- tetradymite-type Sb2SeTe2 (space group R-3m): r2SCAN+rVV10 bulk over shear modulus 1.56, longitudinal sound speed 3.05 km/s, transverse sound speed 1.80 km/s, mean sound speed 1.99 km/s, Debye temperature 189 K, minimum lattice thermal conductivity 0.37 W/(m K)
- Ge2HoRu2 (space group I4/mmm): r²SCAN (remark: metallic, and in good metals electrons carry most of the heat) bulk over shear modulus 2.31, longitudinal sound speed 4.94 km/s, transverse sound speed 2.59 km/s, mean sound speed 2.90 km/s, Debye temperature 332 K, minimum lattice thermal conductivity 0.84 W/(m K)
- Au2SnF8 (space group P-1): r2SCAN+rVV10 bulk over shear modulus 2.34, longitudinal sound speed 2.78 km/s, transverse sound speed 1.45 km/s, mean sound speed 1.62 km/s, Debye temperature 199 K, minimum lattice thermal conductivity 0.54 W/(m K)
- NOSc6Zn2 (space group Fm-3m): r²SCAN (remark: metallic, and in good metals electrons carry most of the heat) bulk over shear modulus 1.25, longitudinal sound speed 7.29 km/s, transverse sound speed 4.54 km/s, mean sound speed 5.00 km/s, Debye temperature 583 K, minimum lattice thermal conductivity 1.4 W/(m K)
- NbPd6Te (space group P4/mmm): r²SCAN (remark: metallic, and in good metals electrons carry most of the heat) bulk over shear modulus 3.62, longitudinal sound speed 4.40 km/s, transverse sound speed 1.98 km/s, mean sound speed 2.23 km/s, Debye temperature 262 K, minimum lattice thermal conductivity 0.73 W/(m K)
- Ba2OSb2Zn2 (space group P6_3/mmc): r2SCAN+rVV10 bulk over shear modulus 1.51, longitudinal sound speed 4.04 km/s, transverse sound speed 2.40 km/s, mean sound speed 2.65 km/s, Debye temperature 267 K, minimum lattice thermal conductivity 0.56 W/(m K)
- Y6Ag5Sn (space group Immm): r²SCAN (remark: metallic, and in good metals electrons carry most of the heat) bulk over shear modulus 2.51, longitudinal sound speed 4.00 km/s, transverse sound speed 2.04 km/s, mean sound speed 2.29 km/s, Debye temperature 235 K, minimum lattice thermal conductivity 0.54 W/(m K)
- CdHgS2 (space group P3m1): r2SCAN+rVV10 bulk over shear modulus 4.30, longitudinal sound speed 3.63 km/s, transverse sound speed 1.53 km/s, mean sound speed 1.73 km/s, Debye temperature 175 K, minimum lattice thermal conductivity 0.43 W/(m K)
- In9LaY2 (space group P4/mmm): r²SCAN (remark: metallic, and in good metals electrons carry most of the heat) bulk over shear modulus 1.99, longitudinal sound speed 3.64 km/s, transverse sound speed 2.00 km/s, mean sound speed 2.23 km/s, Debye temperature 226 K, minimum lattice thermal conductivity 0.49 W/(m K)
- Hf3GaN (space group Cmcm): r²SCAN (remark: metallic, and in good metals electrons carry most of the heat) bulk over shear modulus 1.62, longitudinal sound speed 4.96 km/s, transverse sound speed 2.89 km/s, mean sound speed 3.20 km/s, Debye temperature 376 K, minimum lattice thermal conductivity 0.93 W/(m K)
- potassium hexafluoropalladate(IV) (K2PdF6) (space group P-3m1): r²SCAN bulk over shear modulus 2.04, longitudinal sound speed 3.78 km/s, transverse sound speed 2.06 km/s, mean sound speed 2.30 km/s, Debye temperature 280 K, minimum lattice thermal conductivity 0.74 W/(m K)
- Au5MgZn4 (space group P4/mmm): r²SCAN (remark: metallic, and in good metals electrons carry most of the heat) bulk over shear modulus 4.59, longitudinal sound speed 3.48 km/s, transverse sound speed 1.43 km/s, mean sound speed 1.62 km/s, Debye temperature 191 K, minimum lattice thermal conductivity 0.56 W/(m K)